Computed values

r2SCAN+rVV10 run on PbMoSe3Te (Pm) finished: average distance from the Pb site to its 6 nearest neighbors = 3.017 Å
r2SCAN+rVV10 run on PbBi4S7 (Cm) finished: average distance from the Pb site to its 6 nearest neighbors = 2.935 Å
HSE06 run on monoclinic Ge1 Pb2 S4 (P2_1/m) finished: average distance from the Pb site to its 6 nearest neighbors = 3.100 Å
r2SCAN run on monoclinic Cd2 O8 Pb3 (C2/m) finished: average distance from the Pb site to its 6 nearest neighbors = 2.196 Å
HSE06 run on monoclinic Br5 Pb4 Sb1 (C2/m) finished: average distance from the Pb site to its 6 nearest neighbors = 3.145 Å
r2SCAN run on monoclinic O12 Pb2 Y5 (C2/m) finished: average distance from the Pb site to its 6 nearest neighbors = 2.143 Å
PBEsol run on Pb5S6 (C2/m) finished: average distance from the Pb site to its 6 nearest neighbors = 2.871 Å
r2SCAN run on Zn2Pb2GeO8 (C2/m) finished: average distance from the Pb site to its 6 nearest neighbors = 2.183 Å
HSE06 run on monoclinic Ge1 O8 Pb1 Zn4 (C2/m) finished: average distance from the Pb site to its 6 nearest neighbors = 2.146 Å
PBEsol run on monoclinic Au1 Pb1 (P2_1/m) finished: average distance from the Pb site to its 6 nearest neighbors = 3.021 Å
PBEsol run on Sn2Pb2SeTe3 (C2/m) finished: average distance from the Pb site to its 6 nearest neighbors = 3.180 Å